When AgIn$_2$PSe$_2$ (I-4m2, #119) ((001)-plane biaxial strain: -0.5%) is calculated with r²SCAN, the strain energy E$_s$ is 0.255 meV per atom and the mean in-plane stress (negative in compression) is -0.300 GPa. When 3R graphite (C) (shear strain of +2.25% between the [1-100] and [11-20] directions) is calculated with rVV10, the strain energy E$_s$ is 6.071 meV per atom and the σ$_{shear}$ is 9.691 GPa. When SiGe$_3$ (R3m, #160) (+3% (0001) biaxial strain, out-of-plane dimension fixed) is calculated with r²SCAN, the strain energy E$_s$ is 23.27 meV per atom and the mean in-plane stress (negative in compression) is 5.240 GPa. When CsCo$_2$P$_2$ (I4/mmm, #139) (ε = +1.6% along [001], all other strain components zero) is calculated with PET-OMat-S (machine-learned potential), the strain energy E$_s$ is 0.978 meV per atom and the stress along the uniaxial loading direction (positive for tension) is 0.941 GPa. We ran PBEsol+D3 on Mg2CuAlSe4 (I-42m) (+3% biaxial strain in the (100) plane) and found that its strain energy E$_s$ is 5.995 meV per atom and its mean in-plane stress (negative in compression) is 1.298 GPa. We ran BEEF-vdW on BiSAt (P21/m) (+3% uniaxial strain along [100]) and found that its strain energy E$_s$ is 0.524 meV per atom and its stress along the uniaxial loading direction (positive for tension) is 0.140 GPa. When BeS (P-3m1, #164) ((0001)-plane biaxial strain: -1%) is calculated with rVV10, the strain energy E$_s$ is 2.409 meV per atom and the mean in-plane stress (negative in compression) is -2.182 GPa. When Li$_2$TiN$_2$ (P-3m1, #164) (under uniaxial strain of +2.4% in the [1-100] direction) is calculated with rev-vdW-DF2, the strain energy E$_s$ is 5.116 meV per atom and the stress along the uniaxial loading direction (positive for tension) is 7.542 GPa. We ran r²SCAN on Ga$_2$InAsSb$_2$ (Imm2, #44) (under uniaxial strain of +1.5% in the [001] direction) and found that its strain energy E$_s$ is 1.191 meV per atom and its stress along the uniaxial loading direction (positive for tension) is 0.908 GPa. When Bi$_2$STeCl$_2$ (P3m1, #156) (ε = +2% along [0001], all other strain components zero) is calculated with rVV10, the strain energy E$_s$ is 1.013 meV per atom and the stress along the uniaxial loading direction (positive for tension) is 0.502 GPa. When B6P2AsSb3 (P3m1) (-2.4% biaxial strain in the (10-10) plane, other dimensions held) is calculated with LDA, the strain energy E$_s$ is 19.66 meV per atom and the mean in-plane stress (negative in compression) is -9.330 GPa. We ran r²SCAN on In$_4$GaAsSb$_4$ (Imm2, #44) ((001)-plane biaxial strain: +1.2%) and found that its strain energy E$_s$ is 1.919 meV per atom and its mean in-plane stress (negative in compression) is 0.773 GPa.